{"compound": "bond-breaking step that turns adsorbed SiClOCH(CH3)2 into adsorbed SiOCH(CH3)2 plus chlorine adatom on Si/Ti-terminated Ti5Si3(0001)", "method": "optB88-vdW//rev-vdW-DF2", "remark": "not checked against measurements; the program warned about an electronic state", "reaction energy (each species adsorbed separately) [eV]": -0.75}
{"compound": "the reaction CoCl2* → CoCl* + Cl* on Si-terminated CoSi2(111) precovered with 5.4 Co per nm²", "system": "1.12 nm² cell", "method": "RPBE//rev-vdW-DF2", "remark": "this method puts whole depositions too far uphill", "reaction energy (each species adsorbed separately) [eV]": 0.24}
{"compound": "glassy As2Se3", "system": "reaction As-As + HCl → As-Cl + H-As of one molecule with one As-As bond, at one 2.53 Å bond picked for a low product, with the attacked As bonded to 2 Se and 1 As, and the leaving As to 1 Se and 2 As at angles of 85° and 95° to the bond", "method": "r2SCAN+rVV10", "remark": "this method missed its lab check on reaction energies; a learned potential made the glass", "reaction energy (from the free gas and the empty glass, negative if favourable) [eV]": -0.10}
{"compound": "Ge(110), with one F on each top Ge atom", "system": "etch step (*Ge)GeF3 + *Ge-F → *Ge + *Ge + GeF4(g) (GeF4 leaving, with a neighbour's F; once the site has reacted with 2 F2), 1.36 nm² cell", "method": "HSE06-D3(BJ)//r2SCAN+rVV10", "remark": "not checked against measurements; may include the relief of strain in an etched pit; other bonds change too", "reaction energy (to the adsorbed products, before desorption) [eV]": 0.81}